DFT results

gas-phase dissociative ionization e⁻ + Se(iPr) → Se + iPr⁺ + 2 e⁻ by r²SCAN-D4//ωB97X-D3(BJ) (remark: not checked against measurements) -> thermochemical onset at 0 K 9.86 eV
gas-phase dissociative ionization e⁻ + AlMe3(NCMe) → AlMe2(NCMe)⁺ + CH3 + 2 e⁻, NCMe: acetonitrile by r²SCAN-D4//ωB97X-D3(BJ) (remark: not checked against measurements) -> thermochemical onset at 0 K 8.00 eV